Simulation summary

## 1T-TiTe$_2$ (P-3m1, #164)
optB88-vdW results
density of states within about 0.2 eV of the Fermi energy: 0.467 states/eV per atom
average electron speed at the Fermi level: 3.713 10⁵ m/s

## RuRhCo$_2$ (P3m1, #156), -1.5% biaxial strain in the (0001) plane
DFT-PBEsol results
density of states within about 0.2 eV of the Fermi energy: 1.037 states/eV per atom
average electron speed at the Fermi level: 3.727 10⁵ m/s
electron spin polarization in an energy window around E$_F$: -5.71 %
maximum local spin moment: 1.667 μB
E$_{strained}$ − E$_{unstrained}$: 9.959 meV atom⁻¹
mean in-plane stress (negative in compression): -9.006 GPa